First-principles data

crystal, system, theory, min. Hirshfeld spin on one Cl atom, maximum Hirshfeld net spin (α − β) at any one chlorine centre
gaseous Nb(CF3)Cl4⁻, "doublet, anion of: tetrachloro(trifluoromethyl)niobium", ωB97X-D3(BJ), 0.00, 0.06